HSE06 hybrid DFT predicts that monoclinic HgCu2GeTe3Se (Cm, monoclinic) (remark: doubtful: it includes the strain energy of another functional's geometry) has a formation energy of -0.25 eV per atom.
DFT-LDA gives cubic FeMn2Si (F-43m, cubic) (remark: not the ground state; doubtful: it includes the strain energy of another functional's geometry) a formation energy of -0.23 eV per atom.
r2SCAN meta-GGA predicts that orthorhombic Al5InP6 (C222, orthorhombic) has a formation energy of -0.68 eV per atom.
DFT-LDA predicts that tetragonal LuB2C2 (P4/mbm, tetragonal) (remark: doubtful: it includes the strain energy of another functional's geometry) has a formation energy of -0.44 eV per atom.
DFT (PBEsol) predicts that monoclinic Hg4Zn2TeSe5 (Cm, monoclinic) has a formation energy of -0.32 eV per atom.
r2SCAN meta-GGA gives trigonal InSrO6I (P312, trigonal) a formation energy of -1.55 eV per atom.
DFT (PBEsol) predicts that orthorhombic CuRh (Amm2, orthorhombic) has a formation energy of 0.11 eV per atom.
r2SCAN meta-GGA gives cubic ordered Ta0.5Nb0.5 (Fd-3m, cubic) a formation energy of 0.00 eV per atom.
DFT (PBEsol) gives trigonal Al2Mn7 (P-3m1, trigonal) (remark: doubtful) a formation energy of -0.15 eV per atom.
DFT (PBEsol) gives orthorhombic AlRu3Ti4 (Pmmm, orthorhombic) a formation energy of -0.63 eV per atom.
r2SCAN meta-GGA gives trigonal MgCd5STe5 (P3m1, trigonal) a formation energy of -0.66 eV per atom.
HSE06 hybrid DFT predicts that Cs2AuAs (Cmcm) has a formation energy of -0.53 eV per atom.